Calculated properties

| compound | space group | method | result |
|---|---|---|---|
| tetragonal Rh4LaBa2Sb3 | P-4m2 | r²SCAN | calculated bandgap 0.00 eV |
| tetragonal InCd2Hf | P4/mmm | r²SCAN | lightness (L*) 79; CIELAB a* 0.00; b* coordinate in CIELAB colour space 1; CIELAB chroma C* 1 |
| monoclinic BaTiS3 (barium titanium trisulfide) | Cc | r²SCAN | average Bader charge of Ba 1.56 e; average Bader charge of Ti 1.82 e; average Bader charge of S -1.13 e |
| tetragonal GaAgFe | P4/nmm | r²SCAN | magnitude of the Ga quadrupole coupling constant 3.93 MHz; Ga NQR frequency ν_NQR (highest line) 1.97 MHz |
| Nb2WGa2 | P4/mbm | r²SCAN | imaginary part of the interband dielectric function at 3 eV 18; imaginary part of the interband dielectric function at 5 eV 10 |
| tetragonal ZnAuPtMn | P4mm | r²SCAN | Fermi-level DOS including spin-orbit effects 0.27 per eV per atom |
| triclinic FeCuCsF6 | P1 | r2SCAN+U | total magnetic moment per atom 0.00 μB/atom |
| rhombohedral LiNa2SbCl6 | R3 | r2SCAN+rVV10 | Sb 5s orbital occupancy per atom 2.0; occupied Sb 5s band center relative to the valence band maximum -6.93 eV; Sb 5p orbital occupancy per atom 1.9; Cl 3p orbital occupancy per atom 5.6; occupied Cl 3p band center relative to the valence band maximum -2.19 eV |
| VCoNiIr | Pmmm | r²SCAN | average volume of vanadium atoms by Bader partitioning 8.8 Å3; average volume of cobalt atoms by Bader partitioning 10.8 Å3; average volume of nickel atoms by Bader partitioning 11.1 Å3; average volume of iridium atoms by Bader partitioning 17.4 Å3 |
| monoclinic In2Cu2SiS6 | Cc | r2SCAN+SOC | VB spin splitting 0.00 meV; linear spin-splitting coefficient for holes 0.06 eV Å; conduction-band spin splitting 0.00 meV |
| orthorhombic SnO (tin(II) oxide) | P2_12_12_1 | r²SCAN | electron m* (∥ b) 0.19 mₑ; conduction-band effective mass along a 0.75 mₑ; effective mass of electrons along the crystallographic c axis 0.90 mₑ |
| Pt2CrS6 | C2/m | r2SCAN+rVV10 | DOS at the Fermi level 0.36 per eV per atom |
| AcNiSi3 | I4mm | r²SCAN | mean ε2 over 800–2500 nm (interband only, no Drude term) 28 |
| trigonal Mn5Te8 | P-3m1 | r2SCAN+rVV10 | DOS at the Fermi level 0.37 per eV per atom |
| Sr2Zn3 | Immm | r²SCAN | ΔEf -0.22 eV/atom |
| orthorhombic PdTa2Ti5 | Fmm2 | r²SCAN | Ti 3d orbital occupancy per atom 2.9; centroid of the occupied Ti 3d PDOS (EF = 0) -1.35 eV; Ta 5d orbital occupancy per atom 4.3; centroid of the occupied Ta 5d PDOS (EF = 0) -1.53 eV; Pd 4d orbital occupancy per atom 9.1; centroid of the occupied Pd 4d PDOS (EF = 0) -3.88 eV |